Computed values

rearranged OH-terminated amorphous SiO2 after adsorption of 1.4 HF/nm², periodic surface cell, 1.45 nm² in area by r2SCAN+rVV10 (remark: a rebuilt layer, which a real surface needn't reach; one patch of a glass that a learned potential made) → number of cleaved back bonds in the supercell 2